V₇CrGa₄N₄ in P-3m1, no. 164
functional: r²SCAN
net magnetic moment μ: 0.00 μ_B/atom

NiCr₂GeO₆ in R3, no. 146
functional: r²SCAN
net magnetic moment μ: 0.00 μ_B/atom

beta-BeO
functional: r²SCAN
net magnetic moment μ: 0.00 μ_B/atom

RhP in Pbca, no. 61
functional: r2SCAN+rVV10
net magnetic moment μ: 0.00 μ_B/atom

Fe2Ti2O7 in C2/m
functional: r2SCAN+U
net magnetic moment μ: 0.00 μ_B/atom

La3MoAs5 in Pbam
functional: r2SCAN+rVV10
net magnetic moment μ: 0.00 μ_B/atom

CoSnSi₂ in P-3m1, no. 164
functional: r²SCAN
net magnetic moment μ: 0.00 μ_B/atom

LiSm₂YTe₅ in C2/m, no. 12
functional: r2SCAN+rVV10
remark: 4f moments left out
net magnetic moment μ: 0.00 μ_B/atom

Ba₆AuScHf₂Ti₂O₁₈ in I4/mmm, no. 139
functional: r²SCAN
net magnetic moment μ: 0.00 μ_B/atom

Ni₉Ge in P4/mmm, no. 123
functional: r²SCAN
remark: the magnetic order is undecided
net magnetic moment μ: 0.47 μ_B/atom

GeS₄ in P2₁, no. 4
functional: r2SCAN+rVV10
net magnetic moment μ: 0.00 μ_B/atom

WOSe in Pbca
functional: r2SCAN+rVV10
net magnetic moment μ: 0.00 μ_B/atom

NaBiTiReO₆ in R3, no. 146
functional: HSE06
net magnetic moment μ: 0.00 μ_B/atom

BaYbInF₇ in P2/c, no. 13
functional: r²SCAN
remark: the magnetic order is undecided
net magnetic moment μ: 0.00 μ_B/atom

W₂Al₄Si in C2/m, no. 12
functional: r²SCAN
net magnetic moment μ: 0.00 μ_B/atom

Li₂C₂O₄·10H₂O in P-1, no. 2
functional: r2SCAN+rVV10
net magnetic moment μ: 0.00 μ_B/atom